[PBE0-D3(BJ)//ωB97X-D3(BJ)] gas-phase dissociation GaH2(NEtMe) → GaH(NEtMe) + H (remark: not checked against measurements): bond dissociation energy (BDE) at 0 K = 3.32 eV
[PBE0-D3(BJ)//ωB97X-D3(BJ)] the gas-phase dissociation CClI → CCl + I (remark: not checked against measurements): bond dissociation energy (BDE) at 0 K = 2.01 eV
[r2SCAN-D4//ωB97X-D3(BJ)] the gas-phase dissociation EtCHO → CH3CH2CO + H, parent molecule: propanal (remark: not checked against measurements): bond dissociation energy (BDE) at 0 K = 3.62 eV
[B2GP-PLYP-D3(BJ)//ωB97X-D3(BJ)] AlCl(OH) + Cl channel of gas-phase AlCl2(OH) dissociation (remark: not checked against measurements): bond dissociation energy (BDE) at 0 K = 4.96 eV
[B2GP-PLYP-D3(BJ)//ωB97X-D3(BJ)] CHFCl + F channel of gas-phase CHF2Cl dissociation (remark: not checked against measurements): bond dissociation energy (BDE) at 0 K = 4.94 eV
[PBE0-D3(BJ)//ωB97X-D3(BJ)] the gas-phase dissociation Hf(EtCp)(NMe2) → Hf(EtCp) + NMe2 (remark: not checked against measurements): bond dissociation energy (BDE) at 0 K = 3.77 eV
[CCSD(T)//ωB97X-D3(BJ)] TaOI + O channel of gas-phase TaO2I dissociation (remark: not checked against measurements; a ground state's spin is unsure): bond dissociation energy (BDE) at 0 K = 7.08 eV
[PBE0-D3(BJ)//ωB97X-D3(BJ)] RuCl + H channel of gas-phase RuHCl dissociation (remark: not checked against measurements; a ground state's spin is unsure): bond dissociation energy (BDE) at 0 K = 2.36 eV
[CCSD(T)//ωB97X-D3(BJ)] the gas-phase dissociation SbH2(OMe) → SbH2 + OCH3 (remark: not checked against measurements): bond dissociation energy (BDE) at 0 K = 2.79 eV
[ωB97M-V//ωB97X-D3(BJ)] gas-phase bond fission C4H2 → 2 C2H, parent molecule: butadiyne (remark: not checked against measurements): bond dissociation energy (BDE) at 0 K = 7.22 eV
[ωB97M-V//ωB97X-D3(BJ)] RuHF2 + H channel of gas-phase RuH2F2 dissociation (remark: not checked against measurements): bond dissociation energy (BDE) at 0 K = 2.37 eV
[B2GP-PLYP-D3(BJ)//ωB97X-D3(BJ)] the gas-phase dissociation SiH3F → SiH3 + F (remark: not checked against measurements): bond dissociation energy (BDE) at 0 K = 6.40 eV
[PBE0-D3(BJ)//ωB97X-D3(BJ)] the gas-phase dissociation SbCl2(NHMe) → SbCl(NHMe) + Cl (remark: not checked against measurements): bond dissociation energy (BDE) at 0 K = 3.49 eV
[r2SCAN-D4//ωB97X-D3(BJ)] dissociation of gaseous ZrI into Zr and I atoms (remark: not checked against measurements; includes a large, rough spin-orbit shift; a ground state's spin is unsure; an atom's spin-orbit lowering may be too small): bond dissociation energy (BDE) at 0 K = 3.66 eV
[ωB97M-V//ωB97X-D3(BJ)] CCl3 + O channel of gas-phase CCl3O dissociation, parent molecule: trichloromethoxy radical (remark: not checked against measurements): bond dissociation energy (BDE) at 0 K = 3.69 eV
[B2GP-PLYP-D3(BJ)//ωB97X-D3(BJ)] removal of NH3 from gaseous ZrF4(NH3) to leave ZrF4 (remark: not checked against measurements): bond dissociation energy (BDE) at 0 K = 0.99 eV
[PBE0-D3(BJ)//ωB97X-D3(BJ)] removal of NH2 from gaseous NiCl(NH2) to leave NiCl (remark: not checked against measurements): bond dissociation energy (BDE) at 0 K = 3.18 eV
[r2SCAN-D4//ωB97X-D3(BJ)] the gas-phase dissociation InCl2(OtBu) → InCl2 + OtBu (remark: not checked against measurements): bond dissociation energy (BDE) at 0 K = 2.83 eV
[PBE0-D3(BJ)//ωB97X-D3(BJ)] removal of NH2 from gaseous SnCl2(NH2) to leave SnCl2 (remark: not checked against measurements): bond dissociation energy (BDE) at 0 K = 1.28 eV
[B2GP-PLYP-D3(BJ)//ωB97X-D3(BJ)] the gas-phase dissociation InHCl2 → InCl2 + H (remark: not checked against measurements): bond dissociation energy (BDE) at 0 K = 2.74 eV
[ωB97M-V//ωB97X-D3(BJ)] the gas-phase dissociation SH(OiPr) → SH + OiPr (remark: not checked against measurements): bond dissociation energy (BDE) at 0 K = 2.62 eV
[CCSD(T)//ωB97X-D3(BJ)] CF2 + Br channel of gas-phase CF2Br dissociation (remark: not checked against measurements): bond dissociation energy (BDE) at 0 K = 1.31 eV
[B2GP-PLYP-D3(BJ)//ωB97X-D3(BJ)] AlBr2 + Br channel of gas-phase AlBr3 dissociation (remark: not checked against measurements): bond dissociation energy (BDE) at 0 K = 4.14 eV
[ωB97M-V//ωB97X-D3(BJ)] reaction Ga(NH3)(g) → Ga(g) + NH3(g) (remark: not checked against measurements): bond dissociation energy (BDE) at 0 K = 0.32 eV